Calculated properties

| formula | space group | system | method | result |
|---|---|---|---|---|
| ordered W0.5Mo0.5O3 | - | 2D sheet, +2% uniaxial strain in its plane, at right angles to a shortest lattice vector | WC | conduction-band effective mass 0.68 m_0 |
| CuIn8Mn2Ni | P422 | - | MACE-MPA-0 (machine-learned potential) | compression modulus 57 GPa |
| Tl5Sb4Bi | I-4m2 | - | DFT (PBE) | mean atomic volume 40.0 Å3/atom |
| S2Te2VW | P-6m2 | - | PBE+D3(BJ) | E_form -0.54 eV per atom |